First-principles data

compound	symmetry	functional	refractive index n (λ → ∞)	optical dielectric constant	real part of the complex refractive index at 589 nm	long-wavelength refractive-index anisotropy	589 nm birefringence	Abbe's number
Mo$_4$WCu$_5$Sr$_{10}$O$_{30}$	C2/m, no. 12	r2SCAN shifted to the HSE06 gap	2.22	4.94	2.32	0.200	0.261	16
C$_{12}$H$_{12}$CuN$_2$O$_6$S	C2/c, no. 15	r2SCAN+rVV10 shifted to the HSE06 gap	1.77	3.13	1.81	0.404	0.460	23
LaPbRbBr$_6$	P$\bar{3}$1c, no. 163	r2SCAN shifted to the HSE06 gap + spin-orbit coupling	1.82	3.32	1.87	0.038	0.045	23
Na2Th(PO4)2	C2/c	r2SCAN shifted to the HSE06 gap	1.68	2.83	1.70	0.016	0.017	65